Pt3Mg (Cmmm, no. 65) | HSE06 | average DOS within approximately ±0.4 eV of the Fermi level 0.530 states/eV per atom | Voigt–Reuss–Hill shear modulus 77.81 GPa | E_Hill 207.3 GPa | Poisson's ratio (Voigt–Reuss–Hill average) 0.332
IrSrSi (P2_13, no. 198), arsenic-on-silicon substitution (AsSi), 1 in 8 | optPBE-vdW | average DOS within approximately ±0.4 eV of the Fermi level 0.561 states/eV per atom